Simulation summary

With r²SCAN, we obtain for Au₄Zn₅ (space group No. 139) a DOS near E_F (about ±0.2 eV) of 0.214 states/eV per atom.

With TASK, we obtain for LaO₄Ta (space group No. 88) (remark: doubtful) a directionally averaged hole effective mass (harmonic mean) of 2.378 m_0.

Calculations on Ge₂MnTe₄ (space group No. 166) with v2-sregTM yield a net spin moment of 0.48 μB per atom.

Calculations on Cd₂MgTe₃ (space group No. 8) (at the lattice parameters of MgZn₂Te₃) with HSEsol yield a computed direct gap E_g,dir of 2.533 eV.